| formula | symmetry | case | method | remark | result |
|---|---|---|---|---|---|
| MgxCr1−xO (x = 0.75) | No. 225 | random alloy | r2SCAN meta-GGA | The cell didn't keep the structure that is given, since it was strained by 5%, so its values are those of a distorted form | average sphere-integrated spin moment magnitude per Cr atom 3.05 Bohr magnetons |
| GdV0.125Al0.875O3 | Pnma | random alloy | r2SCAN+U | - | average sphere-integrated spin moment magnitude per Gd atom 6.86 Bohr magnetons; average sphere-integrated spin moment magnitude per V atom 1.46 Bohr magnetons |
| Al0.938Ti0.062N | P63mc | random alloy | r2SCAN meta-GGA | - | average sphere-integrated spin moment magnitude per Ti atom 0.53 Bohr magnetons |
| (TixIn1−x)2O3 (x = 0.75) | No. 167 | random alloy | r2SCAN+U | - | average sphere-integrated spin moment magnitude per Ti atom 0.66 Bohr magnetons |
| CaMoxFe1−xO3 (x = 0.75) | No. 62 | random alloy | r2SCAN+U | One of its two starts of the spins gave no result, and may have been far lower, so its energies are only upper limits | average sphere-integrated spin moment magnitude per Mo atom 0.81 Bohr magnetons; average sphere-integrated spin moment magnitude per Fe atom 3.91 Bohr magnetons |
| Nb2.5V2.5Se4 | No. 87 | random alloy | r2SCAN meta-GGA | - | average sphere-integrated spin moment magnitude per V atom 1.44 Bohr magnetons; average sphere-integrated spin moment magnitude per Nb atom 0.11 Bohr magnetons |
| CaNixFe1−xSi2O6 (x = 0.25) | No. 15 | random alloy | r2SCAN+U | - | average sphere-integrated spin moment magnitude per Fe atom 3.45 Bohr magnetons; average sphere-integrated spin moment magnitude per Ni atom 1.73 Bohr magnetons |
| GdTixGa1−xO3 (x = 0.625) | No. 62 | random alloy | r2SCAN+U | - | average sphere-integrated spin moment magnitude per Gd atom 6.84 Bohr magnetons; average sphere-integrated spin moment magnitude per Ti atom 0.66 Bohr magnetons |
| GdxCa1−xTiO3 (x = 0.25) | No. 62 | random alloy | r2SCAN+U | - | average sphere-integrated spin moment magnitude per Gd atom 6.85 Bohr magnetons; average sphere-integrated spin moment magnitude per Ti atom 0.19 Bohr magnetons |
| Sr2Cu0.75Pd0.25O3 | No. 71 | random alloy | r2SCAN meta-GGA | - | average sphere-integrated spin moment magnitude per Cu atom 0.46 Bohr magnetons |
| WxCr1−xB (x = 0.5) | No. 141 | random alloy | r2SCAN meta-GGA | - | average sphere-integrated spin moment magnitude per Cr atom 1.02 Bohr magnetons |
| SixCr1−xSe2 (x = 0.938) | No. 14 | random alloy | r2SCAN+rVV10 | - | average sphere-integrated spin moment magnitude per Cr atom 2.12 Bohr magnetons |
| (GdxBi1−x)2Sn2O7 (x = 0.75) | No. 227 | random alloy | r2SCAN meta-GGA | The cell didn't keep the structure that is given, since the atoms of one kind of site moved 0.09 Å together, so its values are those of a distorted form | average sphere-integrated spin moment magnitude per Gd atom 6.85 Bohr magnetons |
| Pd1−xRhx (x = 0.508) | No. 225 | random alloy | r2SCAN meta-GGA | - | average sphere-integrated spin moment magnitude per Rh atom 0.64 Bohr magnetons; average sphere-integrated spin moment magnitude per Pd atom 0.30 Bohr magnetons |
| LaTi0.875Ga0.125O3 | Pnma | random alloy | r2SCAN+U | - | average sphere-integrated spin moment magnitude per Ti atom 0.65 Bohr magnetons |